First-principles data

With r²SCAN with HSE06 band edges, we obtain for Ti3Pt5/Ga2AsSb (001) (remark: this method failed its lab check) a ΦBn of 0.18 eV and a ΦBp of 0.23 eV.

Calculations on Pm-3m TmIn3(100) on Ia-3 In2O3(100) with r²SCAN+rVV10 with HSE06 band edges (remark: this method failed a lab check: a barrier's change between two metals on one substrate; 4f levels left out) yield a ΦBn of -0.67 eV and a ΦBp of 3.28 eV.

With r²SCAN with HSE06 band edges, we obtain for MoSi2/Si (110) (remark: this method failed its lab check) a ΦBn of 0.55 eV and a ΦBp of 0.57 eV. When MoSi2 on Si is measured, the Schottky barrier for electrons is 0.55 eV (n-type, silicide contact) and the Schottky barrier for holes is 0.55 eV (p-type Si).

Calculations on a-SiO2 in contact with GaP with r²SCAN with hybrid band edges (remark: a learned potential made the glass; this method failed its lab check) yield an electron injection barrier of 3.518 eV and a hole injection barrier of 4.075 eV.

With r²SCAN with hybrid band edges, we obtain for a-Ti0.6Si0.4O2 in contact with 4H-SiC (remark: a learned potential made the glass; this method failed a lab check: barrier for electrons) an electron injection barrier of 0.337 eV.

Calculations on I4/mmm TiH2(112) on Fm-3m GeTe(100) with r²SCAN+rVV10 with HSE06 band edges (remark: this method failed a lab check: a barrier's change between two metals on one substrate) yield a ΦBn of 0.16 eV and a ΦBp of 0.12 eV.

With r²SCAN with HSE06 band edges, we obtain for Hf/Ge (111) a ΦBn of 0.60 eV and a ΦBp of 0.05 eV. As measured, Hf on Ge has a Schottky barrier for electrons of 0.64 eV (300 K, n-type, highest reported value).

Calculations on YRh2 (110) [Fd-3m] on LaGaO3 (001) [Pnma] with r²SCAN+rVV10 with HSE06 band edges (remark: this method failed a lab check: a barrier's change between two metals on one substrate) yield a ΦBn of 1.93 eV and a ΦBp of 3.58 eV.

Calculations on YIr on c-BN(110) with r²SCAN with HSE06 band edges (remark: this method failed its lab check) yield a ΦBn of 2.18 eV and a ΦBp of 3.60 eV.

With r²SCAN with HSE06 band edges, we obtain for ScSi/BeTe (001) (remark: this method failed a lab check: a barrier's change between two contacts on one III–V crystal; this method failed a lab check: a barrier's change between two nitrides or other such compounds on Si or Ge) a ΦBn of 1.37 eV and a ΦBp of 1.04 eV.

With r²SCAN+rVV10 with HSE06 band edges, we obtain for IrO2 (100) [P4_2/mnm] on RbTbS2 (10-14) [R-3m] (remark: this method failed a lab check: a barrier's change between two metals on one substrate; 4f levels left out) a ΦBn of 1.91 eV and a ΦBp of 1.22 eV.

With r²SCAN+rVV10 with HSE06 band edges, we obtain for Zr3Si (110) [P4_2/n] on LaAlO3 (10-14) [R-3c] (remark: this method failed a lab check: a barrier's change between two metals on one substrate) a ΦBn of 0.98 eV and a ΦBp of 4.27 eV.